Calculated properties

monoclinic ordered Si0.125Ge0.875 (Cm), at 4 GPa by r2SCAN => distance from Ge to its farthest first-shell neighbor 2.430 Å, ΔV/V -4.644 %
orthorhombic GeSi5 (Pmma), at 1.5 GPa by PBE => distance from Ge to its farthest first-shell neighbor 2.410 Å, ΔV/V -1.702 %